DFT results

r²SCAN gives Al3ZnTi5 (P6_3/mcm, no. 193) a bulk modulus of 117 GPa.